tantalum nitride (TaN) (P-6m2, #187), V_N–S complex, sulfur with 6 Ta and 8 N in its coordination shell / r2SCAN / S LVM energy (lowest of 3 modes, fixed host) 61 meV / energy quantum of the second-highest of the three localised sulfur vibrations with the host held fixed 61 meV / energy of the highest of the three local vibrational modes of S in a frozen host lattice 64 meV